First-principles data

one Re atom on free-standing monolayer 1H-WS2 with two S vacancies, one in each face and as close as they can be
functional: HSE06+rVV10 on r2SCAN+rVV10 geometries
remark: the same calculation in r2SCAN+rVV10 missed its lab check
ΔE at the most stable site, relative to an adatom on the defect-free sheet: -3.44 eV
energy of the penetration transition state referenced to the adatom on the pristine sheet: -0.42 eV